Simulation summary

Task: estimate the r²SCAN+rVV10 result for H1 Nb1 S1 Te1 in #160.
Answer: electrons per atom (filled shells, Nb 4d) 4.1, electrons per atom (filled shells, H 1s) 1.0, band centre from the valence band top (filled shells, H 1s) -5.91 eV, electrons per atom (filled shells, Te 5s) 1.8, band centre from the valence band top (filled shells, Te 5s) -10.91 eV and electrons per atom (filled shells, Te 5p) 4.0

Task: estimate the r²SCAN+rVV10 result for Ac1 Na3 S3 in #148.
Answer: electrons per atom (filled shells, Ac 6d) 1.8, electrons per atom (filled shells, Ac 5f) 0.5, band centre from the valence band top (filled shells, Ac 5f) -1.53 eV, electrons per atom (filled shells, S 3p) 5.0 and band centre from the valence band top (filled shells, S 3p) -0.81 eV

Task: estimate the DFT (r2SCAN) result for Al2 Ca3 Ge3 in #63.
Answer: resistivity times mean free path along worst axis 863 ×10⁻¹⁶ Ω m²

Task: estimate the r²SCAN+U+rVV10 result for KCu4Cl7 in Pmn21.
Answer: field gradient Vzz (K) -0.35 ×10²¹ V/m², field gradient's asymmetry (K) 0.44, quadrupole coupling size (K) 0.516 MHz and highest NQR line (K) 0.266 MHz

Task: estimate the hybrid DFT (HSE06) result for Cs2 O4 Si1 Zn1 in #36.
Answer: theoretical band gap 5.18 eV

Q: What does DFT (r2SCAN) give for Hf1 W1 Zn4 in #216?
A: The reflectance (450 nm) is 47 %, the reflectance (550 nm) is 47 %, the reflectance (633 nm) is 47 % and the reflectance (650 nm) is 46 %.

Task: estimate the r²SCAN+U result for ludwigite-type MgFe2O2(BO3).
Answer: field gradient Vzz (Mg) -1.99 ×10²¹ V/m², field gradient's asymmetry (Mg) 0.01, quadrupole coupling size (Mg) 9.55 MHz, highest NQR line (Mg) 2.87 MHz, field gradient Vzz (B) 2.71 ×10²¹ V/m² and field gradient's asymmetry (B) 0.05

Q: What does DFT (r2SCAN) give for In5 Zn1 in #187?
A: The formation energy is 0.07 eV per atom.

Task: estimate the DFT (r2SCAN) result for Pd5Sb2Te2 in C2/m.
Answer: unscreened plasma energy of free electrons 3.53 eV, least unscreened plasma energy over polarisations 2.92 eV, lowest plasmon 15.14 eV, plasmonic quality −ε1/ε2 at 633 nm 0.64, sunlight absorbed by an opaque piece 35 % and daylight through a 10 nm film 29 %

Task: estimate the DFT (r2SCAN) result for Ca2Pd4CuGa3 in P-4m2.
Answer: states at the Fermi level per eV per atom of its element (Ca 3d) 0.31, states at the Fermi level per eV per atom of its element (Pd 4d) 0.16, states at the Fermi level per eV per atom of its element (Cu 3d) 0.12, states at the Fermi level per eV per atom of its element (Ga 4s) 0.072 and states at the Fermi level per eV per atom of its element (Ga 4p) 0.50

Q: What does DFT (r2SCAN) give for F6 K1 Rh1 Zn1 in #74?
A: The distance to the next valence band is 0.02 eV.

Q: What does DFT (r2SCAN) give for C1 Co4 Ga2 Mn2 in #139?
A: The volume is 11.2 Å³ per atom.